Simulation summary

Compound & Theory & Remark & Result \\
\hline
Ru(0001) with adsorbed Ru(CO)$_{4}$ & rev-vdW-DF2 & some starts fell apart, so it may be short-lived & shortest bond from adsorbate Ru to surface Ru 2.66 Å; shortest bond from adsorbate C to surface Ru 2.03 Å; shortest bond from adsorbate O to surface Ru 2.21 Å; longest Ru-C bond length within the adsorbate 1.96 Å; longest C-O bond length within the adsorbate 1.25 Å; Ru-O bond length within the adsorbate 2.23 Å \\
Ru(CO)5 adsorbed on Ru/Si-terminated CsCl-type RuSi(110) & rev-vdW-DF2 & - & shortest bond from adsorbate Ru to surface Ru 2.94 Å; shortest bond from adsorbate C to surface Ru 2.04 Å; longest Ru-C bond length within the adsorbate 2.16 Å; longest C-O bond length within the adsorbate 1.18 Å \\